crystal	case	theory	remark	result
amorphous In-Ga-O with In:Ga = 1:5	O atom (bonded to 1 In and 2 Ga; 3.32 Å from the defect) at an O vacancy (charge +2; the missing O was bonded to 1 In and 2 Ga; nearest metals Ga at 2.0 Å, In at 2.4 Å, Ga at 2.5 Å, Ga at 3.4 Å and Ga at 3.7 Å)	HSE06 on r²SCAN geometries	such values missed their lab check; a learned potential made the glass; the structure isn't a minimum in HSE06; includes a lasting rearrangement of the glass	quadrupole coupling C_Q of ¹⁷O 5.29 MHz
amorphous In-Ga oxide (In:Ga = 3:1)	O atom (neighbours In at 2.04 Å (which has 5 O), In at 2.11 Å (6 O), In at 2.12 Å (6 O); 2.55 Å from the defect) at an O vacancy holding one H (charge -1; as H on metal; the missing O was bonded to 1 In and 2 Ga; nearest metals Ga at 1.7 Å, Ga at 1.9 Å, In at 2.0 Å, In at 3.2 Å and Ga at 3.2 Å)	LAK on r²SCAN geometries	such values missed their lab check; a learned potential made the glass; it may ionize in a larger cell; metals trap two of the electrons, and in HSE06 such forms are almost never as stable as charge +1	quadrupole coupling C_Q of ¹⁷O 2.66 MHz; field-gradient asymmetry η 0.45
amorphous InGaZnO4 (cooled at 3 K/ps)	O atom (bonded to 2 In and 1 Zn; to 2 In, 1 Ga and 1 Zn without the defect; 3.93 Å from the defect) at an O vacancy (charge +2; the missing O was bonded to 1 In, 1 Ga and 2 Zn; nearest metals Zn at 1.8 Å, Zn at 1.8 Å, Ga at 2.7 Å, In at 3.0 Å and Zn at 3.0 Å)	LAK on r²SCAN geometries	such values missed their lab check; a learned potential made the glass; includes a lasting rearrangement of the glass	quadrupole coupling C_Q of ¹⁷O 4.60 MHz
amorphous In-Ga-Zn oxide (In:Ga:Zn = 5:1:3)	O atom (bonded to 3 In and 1 Ga at 1.97 to 2.40 Å), defect-free, quenched sample 4	LAK on r²SCAN geometries	such values missed their lab check; a learned potential made the glass	quadrupole coupling C_Q of ¹⁷O -2.42 MHz
amorphous In-Ga-Zn oxide (In:Ga:Zn = 2:1:1)	O atom (bonded to 1 In, 1 Ga and 2 Zn at 1.87 to 2.13 Å), defect-free, quenched sample 6	r2SCAN	such values missed their lab check; a learned potential made the glass	quadrupole coupling C_Q of ¹⁷O 2.57 MHz; field-gradient asymmetry η 0.83
amorphous In-Zn-O with In:Zn = 2:1	O atom (bonded to 4 In at 2.14 to 2.33 Å), melt-quench model no. 2, without defects	r²SCAN with semicore states	such values missed their lab check; a learned potential made the glass	quadrupole coupling C_Q of ¹⁷O 1.28 MHz
amorphous Ga-Zn oxide (Ga:Zn = 1:2)	O atom (bonded to 4 Zn; 3.27 Å from the defect) at an O vacancy (charge 0; the missing O was bonded to 2 Ga and 1 Zn; nearest metals Ga at 1.5 Å, Ga at 1.6 Å, Zn at 2.0 Å, Zn at 2.7 Å and Zn at 3.6 Å)	r2SCAN	such values missed their lab check; a learned potential made the glass	quadrupole coupling C_Q of ¹⁷O 3.89 MHz; field-gradient asymmetry η 0.32
amorphous Ga-Zn oxide (Ga:Zn = 1:1)	O atom (bonded to 3 Ga; 3.09 Å from the defect) at interstitial H (charge +1; as a hydroxyl; nearest metals Ga at 2.4 Å, Ga at 2.4 Å, Ga at 2.9 Å, Ga at 3.1 Å and Ga at 3.7 Å)	r2SCAN	such values missed their lab check; a learned potential made the glass	quadrupole coupling C_Q of ¹⁷O 5.70 MHz; field-gradient asymmetry η 0.09